compound; case; theory; remark; transition level above valence band of amorphous Al2O3 (-3/-4) [eV]
an O vacancy with 2 N in place of 2 O beside it near the interface of amorphous Al2O3 on amorphous SiO2; 1.2 Å into the amorphous Al2O3 from interface 1; HSE; "one site in one model; a metastable level; includes a wider rearrangement of the stack; an unsure charge correction; this method missed its lab check"; 2.54